DFT results

| Compound | Symmetry | System | Theory | Remark | Result |
|---|---|---|---|---|---|
| Si2N2O | Cmc21, no. 36 | ruthenium at an interstitial site, in the lowest form on its migration path | PBEsol | a rival form or path lies close; the supercell may bias an open shell's anisotropy; not checked against measurements | lowest principal value of the elastic dipole (positive if it expands the crystal) (charge +1, Fermi level at the valence band top) -3.8 eV; middle principal value of the elastic dipole (positive if it expands the crystal) (charge +1, Fermi level at the valence band top) -3.4 eV; highest principal value of the elastic dipole (positive if it expands the crystal) (charge +1, Fermi level at the valence band top) -0.4 eV |
| reaction TiBr4* + AlI2* → AlBrI2* + TiBr3* on the Al-terminated Al3Ti(110) surface | - | - | optB88-vdW//rev-vdW-DF2 | this method puts whole depositions too far uphill; the program warned about an electronic state | reaction energy (each species adsorbed separately) 0.14 eV |